compound & symmetry & case & functional & cubic-to-harmonic force ratio in percent at classical thermal displacements & 100 × τ$_{4ph}$⁻¹/τ$_{total}$⁻¹ for heat-carrying modes & coherences' conductivity κ$_C$ as a percentage of total lattice thermal conductivity \\
\hline
rhombohedral Sc$_6$MoO$_{12}$ & R$\bar{3}$ & at T = 300 K & r²SCAN & 15 & 10 & 18 \\
Ba4InNbO8 & Cmmm & at 300 K & r²SCAN & 16 & 14 & 12 \\
monoclinic SnHgCu$_2$Te$_3$Se & No. 8 & temperature: 300 K & r²SCAN+rVV10 & 24 & 21 & 4 \\
orthorhombic Zn$_2$InTaN$_4$ & Pmn2$_1$ & at T = 300 K & r²SCAN & 16 & 7 & 0.00 \\
sodalite-type tetracalcium trialuminate & - & at T = 600 K & r²SCAN & 20 & 14 & 21 \\
orthorhombic AsPO$_4$ & Pnma & at T = 300 K & r²SCAN+rVV10 & 13 & 14 & 7 \\
D03 Ta$_3$W & Fm$\bar{3}$m & at T = 600 K & r²SCAN & 13 & 23 & 1 \\
cubic MoSBr & F$\bar{4}$3m & at T = 300 K & r²SCAN & 12 & 3 & 2 \\
monoclinic CrPTeS$_3$ & C2/m & at T = 600 K & r²SCAN+rVV10 & 23 & 18 & 5 \\
wurtzite MgO & P63mc & at 600 K & r²SCAN & 24 & 10 & 0.00 \\
hexagonal Cs$_2$NaFeF$_6$ & R$\bar{3}$m & at T = 300 K & r²SCAN+U & 24 & 13 & 21 \\
rhombohedral Sr$_3$Bi$_2$Te$_2$S$_4$ & R$\bar{3}$m & at T = 600 K & r²SCAN+rVV10 & 28 & 17 & 16 \\
tetragonal Ta$_2$RuPtSn$_2$ & I$\bar{4}$2d & at T = 600 K & r²SCAN & 17 & 5 & 4 \\
BaCdO2 & Pnma & at 300 K & r²SCAN & 22 & 7 & 9 \\
rhombohedral BiSbTe$_3$ & R3m & at T = 300 K & r²SCAN+rVV10 & 21 & 8 & 8 \\
orthorhombic Zr$_3$WN$_6$ & Cmc2$_1$ & at T = 600 K & r²SCAN & 19 & 7 & 19 \\
tetragonal MgZnSn$_2$As$_4$ & I$\bar{4}$ & at T = 600 K & r²SCAN+rVV10 & 26 & 20 & 2 \\
NbVO4 & P2/c & at 600 K & r²SCAN+U & 21 & 8 & 15 \\
γ-CuMoO4 & P-1 & at 600 K & r²SCAN & 22 & 27 & 44 \\
triclinic Ca$_3$C$_3$Se & P1 & at T = 300 K & r²SCAN & 16 & 13 & 8 \\
orthorhombic CaCTeO$_5$ & Pbca & at T = 300 K & r²SCAN & 13 & 11 & 25 \\
orthorhombic ordered BaTe$_{0.25}$Se$_{0.75}$ & Pmmm & at T = 300 K & r²SCAN+rVV10 & 20 & 14 & 3 \\
cubic TiFeRhGa & F$\bar{4}$3m & at T = 600 K & r²SCAN & 17 & 14 & 1 \\
monoclinic sodium hexatitanate (Na$_2$Ti$_6$O$_{13}$) & C2/m & at T = 300 K & r²SCAN & 15 & 18 & 41 \\
orthorhombic Cu$_2$ZnGeSe$_2$S$_2$ & Fmm2 & at T = 300 K & r²SCAN & 21 & 14 & 2 \\
cinnabar-type mercuric oxide & - & at T = 300 K & r²SCAN+rVV10 & 19 & 19 & 7 \\
cubic AuGaCr$_4$S$_8$ & F$\bar{4}$3m & at T = 300 K & r²SCAN & 17 & 11 & 4 \\
hexagonal Ca$_3$SbBO$_3$ & P6$_3$/mmc & at T = 300 K & r²SCAN & 15 & 13 & 10 \\
orthorhombic CoVO$_4$ & Cmcm & at T = 300 K & r²SCAN+U & 13 & 2 & 1 \\
chalcopyrite Ga$_{0.5}$Al$_{0.5}$N & - & at T = 600 K & r²SCAN & 18 & 4 & 1 \\
CaPdTe & P63/mmc & at 300 K & r²SCAN & 26 & 25 & 10 \\
orthorhombic strontium thioaluminate (SrAl$_2$S$_4$) & Cccm & at T = 600 K & r²SCAN & 23 & 15 & 10 \\